GaN, geometry optimized with r2SCAN | evGW0 | theoretical E_g^dir 3.64 eV [experiment: band gap = 3.4 eV (2H)]
Zn2MoO4(SeO3) (space group P21) | rev-vdW-DF2 | theoretical E_g^dir 3.63 eV
BaTi4O9 (space group Pmmn) | r2SCAN0 | theoretical E_g^dir 5.85 eV
Rb5Li6B11O22 (space group C2), geometry optimized with r2SCAN | DD-RSH-CAM with spin-orbit coupling | theoretical E_g^dir 9.15 eV
rock-salt PbTe, at the r2SCAN+rVV10 geometry | PBE0 | theoretical E_g^dir 1.69 eV [experiment: smallest direct gap = 0.32 eV (rocksalt, 300 K, direct)]
tetragonal scheelite BiVO4 (space group I41/a) | HSEsol | theoretical E_g^dir 3.38 eV
Hg3AsS4Br (space group P63mc), geometry optimized with r2SCAN | G₀W₀@r2SCAN | theoretical E_g^dir 2.99 eV
malayaite (CaSnSiO5) | r2SCAN+rVV10, corrected for spin-orbit coupling | theoretical E_g^dir 4.35 eV